{"formula": "tetragonal nickel dicyanamide", "sg": "P4_2/mnm, #136", "xc": "hybrid DFT (HSE06)", "computed E_g [eV]": 4.34}